First-principles data

monoclinic Cu4SnPbSe6 in Cm by PET-OMat-S (machine-learned potential) → K0 53 GPa